the gas-phase silylation SiH2I2 + SiH2Cl2 → SiH2ISiHCl2 + HI; ωB97X-D3(BJ); Si-Si distance (new bond in the first product) 2.32 Å; Si-Si Mayer bond order (new bond in the first product) 0.92; Hirshfeld charge q(Si) at the first product's reaction site 0.19 e; H-I bond length in the second product (bond formed by the reaction) 1.61 angstrom; MBO(H–I) for the new bond in the second product 0.99
first intermediate in the aqueous cleavage of the Si-Si bond of Si(OH)3-Si(SiH3)2GeH3 (a cluster model of SiGe) by OH⁻, 3 further explicit waters, etchant at 1 mol/L, associative path; at this point: adduct; B3LYP-D4/C-PCM; silicon–silicon separation along the bond to the leaving group 2.378 angstrom
TS2 for aqueous cleavage of the Si-Si bond of Si(SiH3)F2-SiH3 (silicon cluster model) by HF2⁻, 1 further explicit water, etchant at 1 mol/L, associative path; at this point: Si-Si breaks; B3LYP-D4/C-PCM; silicon–silicon separation along the bond to the leaving group 3.732 angstrom; magnitude of the imaginary wavenumber 79 cm^-1
the first transition state in the aqueous cleavage of the Si-Si bond of SiH2(SiH3)-SiH3 (a cluster model of silicon) by OH⁻, 2 further explicit waters, etchant at 1 mol/L, associative path; at this point: Si-O forms; B3LYP-D4/C-PCM; silicon–silicon separation along the bond to the leaving group 2.338 angstrom; magnitude of the imaginary wavenumber 95 cm^-1; r(Si–O, forming) 2.275 angstrom; angle θ between the incipient bond and the bond to the leaving group (LG) 81 degrees